HSE06 on r2SCAN geometries predicts that a Zn atom (neighbours O at 1.95, 2.01, 2.04 and 2.47 Å; H at 1.70 Å; nearest metal Zn at 3.01 Å; 1.7 Å from the defect) at an O vacancy holding one H (charge +1; as H on metal; the missing O was bonded to 2 In and 2 Zn; nearest metals Zn at 1.7 Å, Zn at 2.0 Å, In at 2.1 Å, In at 3.0 Å and In at 3.5 Å) in InGaZnO4 (amorphous, quench rate = 270 K/ps) (remark: such values missed their lab check; a learned potential made the glass) has a ⁶⁷Zn NMR quadrupolar coupling parameter C_Q of 11.4 MHz and an EFG asymmetry parameter η of 0.74.